{"formula": "SnSiO4", "sg": "P321", "case": "on the lattice of GeSiO4", "xc": "LDA", "computed E_gap [eV]": 2.21}